formula	method	remark	energy barrier for migration of the pair formed by Ga on a Rh site and a Rh vacancy [eV]
Ga diffusion in bulk fcc Rh	r2SCAN	this method missed its lab check	1.64